{"formula": "Ru45Al30C25 as a non-crystalline solid", "case": "melted and then quenched", "xc": "GGA-PBEsol", "remark": "some light atoms bonded to each other; a learned potential made the glass", "shortest distance from C to the nearest C [Å]": 1.36, "shortest distance from C to the nearest Al [Å]": 1.97, "shortest distance from C to the nearest Ru [Å]": 1.88, "shortest distance from Al to the nearest Al [Å]": 2.51, "shortest distance from Al to the nearest Ru [Å]": 2.38, "shortest distance from Ru to the nearest Ru [Å]": 2.48}
{"formula": "Ta72Al18C10 as a non-crystalline solid", "case": "melted and then quenched", "xc": "GGA-PBEsol", "remark": "a learned potential made the glass", "shortest distance from C to the nearest C [Å]": 2.93, "shortest distance from C to the nearest Al [Å]": 2.01, "shortest distance from C to the nearest Ta [Å]": 2.06, "shortest distance from Al to the nearest Al [Å]": 2.48, "shortest distance from Al to the nearest Ta [Å]": 2.53, "shortest distance from Ta to the nearest Ta [Å]": 2.50}
{"formula": "Ta60C15N25 as a non-crystalline solid", "case": "melted and then quenched", "xc": "GGA-PBEsol", "remark": "a learned potential made the glass", "shortest distance from C to the nearest C [Å]": 2.55, "shortest distance from C to the nearest N [Å]": 2.50, "shortest distance from C to the nearest Ta [Å]": 2.01, "shortest distance from N to the nearest N [Å]": 2.45, "shortest distance from N to the nearest Ta [Å]": 1.97, "shortest distance from Ta to the nearest Ta [Å]": 2.61}